compound & symmetry & case & theory & remark & result \\
\hline
(010) InGaAsSb surface & Pmm2 & 15.4-Å-thick slab & PBE & - & mean distance to the nearest neighbour 2.642 Å; distance between the film's outermost nuclei 13.79 Å; shortest distance between two atoms 2.474 Å \\
(112̄0) NiCu₃ surface & R3̄m & 3.7-Å-thick slab & PBEsol & - & mean distance to the nearest neighbour 2.398 Å; distance between the film's outermost nuclei 2.425 Å; shortest distance between two atoms 2.235 Å \\
(100) CdSn₂O₃ surface & C2/m & 9.1-Å-thick slab & PBE & - & mean distance to the nearest neighbour 2.156 Å; distance between the film's outermost nuclei 7.588 Å; shortest distance between two atoms 2.074 Å \\
VMoN2 & P63/mmc & (11-20) surface, 6.9 Å film & LDA & - & mean distance to the nearest neighbour 1.989 Å; distance between the film's outermost nuclei 5.415 Å; shortest distance between two atoms 1.925 Å \\
SiS₂ (silicon(IV) sulfide) & - & (110) slab, ca. 10 Å thick, outermost sulfur exchanged for oxygen & PBE & - & mean distance to the nearest neighbour 1.981 Å; height between the outermost atoms 8.530 Å; distance from a replaced site to the nearest atom of the rest of the film 1.531 Å \\
(101̄0) Al₆SbAs₅ surface & P31m & 12.2-Å-thick slab & PBEsol & - & mean distance to the nearest neighbour 2.454 Å; distance between the film's outermost nuclei 10.68 Å; shortest distance between two atoms 2.397 Å \\
(0001) Ni₉Al₂Ge surface & P3̄m1 & 6.1-Å-thick slab & PBEsol & - & mean distance to the nearest neighbour 2.451 Å; distance between the film's outermost nuclei 4.223 Å; shortest distance between two atoms 2.442 Å \\
(112̄0) 6R-calcium disilicide surface & - & 7.8-Å-thick slab & PBE & - & mean distance to the nearest neighbour 2.530 Å; distance between the film's outermost nuclei 6.335 Å; shortest distance between two atoms 2.286 Å \\
GeSnSTe & Amm2 & isolated sheet, 1-layer-thick film & rev-vdW-DF2 & - & mean distance to the nearest neighbour 2.649 Å; height between the outermost atoms 2.916 Å; lattice constant a 4.192 Å \\
ReFe3 & P63/mmc & (10-10) surface, 8.7 Å film & PBEsol & doubtful & mean distance to the nearest neighbour 2.410 Å; distance between the film's outermost nuclei 7.030 Å; shortest distance between two atoms 2.365 Å \\
(100) TiAl₄ surface & C2/m & 10.8-Å-thick slab & PBE & - & mean distance to the nearest neighbour 2.728 Å; distance between the film's outermost nuclei 10.04 Å; shortest distance between two atoms 2.665 Å \\
Sc₂InN₃ & - & (001) slab, parent-cubic {110} orientation, thickness of about 10 Å, with replacement of the outermost scandium by gallium & PBEsol & - & mean distance to the nearest neighbour 2.104 Å; height between the outermost atoms 7.771 Å; distance from a replaced site to the nearest atom of the rest of the film 2.049 Å \\
(100) MgAlB₄ surface & Immm & 9.1-Å-thick slab & r2SCAN & - & mean distance to the nearest neighbour 1.915 Å; distance between the film's outermost nuclei 8.101 Å; shortest distance between two atoms 1.597 Å \\
PbGe3Se4 & - & sheet & PBE & - & mean distance to the nearest neighbour 2.589 Å; height between the outermost atoms 2.795 Å; lattice constant a 8.817 Å; lattice constant b 16.22 Å; mean distance from Ge to its 3 nearest neighbours 2.629 Å; mean distance from Pb to its 3 nearest neighbours 2.875 Å \\
NbMoN2 & P-6m2 & (11-20) surface, 7.3 Å film & PBEsol & - & mean distance to the nearest neighbour 2.078 Å; distance between the film's outermost nuclei 5.836 Å; shortest distance between two atoms 2.016 Å \\
(100) Hf₂Ni₂Al surface & P4/mbm & 7.0-Å-thick slab & PBE & - & mean distance to the nearest neighbour 2.564 Å; distance between the film's outermost nuclei 5.553 Å; shortest distance between two atoms 2.496 Å \\
(112̄0) ferroelectric lithium metaniobate surface & - & 10.1-Å-thick slab & LDA & - & mean distance to the nearest neighbour 1.868 Å; distance between the film's outermost nuclei 9.457 Å; shortest distance between two atoms 1.761 Å \\
PbSO₃ (lead sulphite) & P2₁/m & (010)-oriented surface, 8.1-Å-thick slab & r2SCAN & - & mean distance to the nearest neighbour 1.728 Å; distance between the film's outermost nuclei 7.582 Å; shortest distance between two atoms 1.507 Å \\
BN (boron nitride) & Fmm2 & isolated sheet, 5 monolayers & rev-vdW-DF2 & - & mean distance to the nearest neighbour 1.449 Å; height between the outermost atoms 13.07 Å; mean spacing of the layers 3.267 Å \\
InGaSeTe & P3m1 & sheet, 1 layer & PBE+D3(BJ) & - & mean distance to the nearest neighbour 2.643 Å; height between the outermost atoms 5.200 Å; lattice constant a 4.045 Å \\
(010) HfZr₂TiN₂ surface & Amm2 & 7.6-Å-thick slab & PBEsol & - & mean distance to the nearest neighbour 2.147 Å; distance between the film's outermost nuclei 6.569 Å; shortest distance between two atoms 2.100 Å \\
(010) ZrSiC₂ surface & Pmc2₁ & 6.2-Å-thick slab & PBE & - & mean distance to the nearest neighbour 1.968 Å; distance between the film's outermost nuclei 4.023 Å; shortest distance between two atoms 1.917 Å \\
Ta₂Sn₂Se₃S₅ & - & isolated sheet & PBEsol & - & mean distance to the nearest neighbour 2.500 Å; height between the outermost atoms 3.213 Å; lattice constant a 7.054 Å; lattice constant b 13.15 Å; mean distance from S to its 3 nearest neighbours 2.538 Å; mean distance from Se to its 3 nearest neighbours 2.665 Å \\
GeSb₂SeTe₃ & R3m & isolated sheet, 1-layer-thick film & rev-vdW-DF2 & - & mean distance to the nearest neighbour 2.947 Å; height between the outermost atoms 10.87 Å; lattice constant a 4.184 Å \\